Task: estimate the PET-OMAD-S (machine-learned potential) result for Sn7STe6 [C2/m, #12].
Answer: mean atomic volume 29.8 A^3/atom

Q: What does hybrid DFT (HSE06) give for CrMnSb2O8 [Cmmm]?
A: The maximum local spin moment is 3.770 Bohr magnetons.

Task: estimate the DFT (PBEsol) result for Nb2TaMo6 [C2/m, #12] (under uniaxial strain of -4.5% in the [100] direction).
Answer: electronic density of states near the Fermi level (within about 0.2 eV) 0.522 states/eV per atom, strain-induced change in total energy 29.89 meV/atom and uniaxial stress σ (positive in tension) -13.39 GPa

Task: estimate the evGW0@r²SCAN result for CsGeSbI6 [P312].
Answer: calculated energy band gap 3.82 eV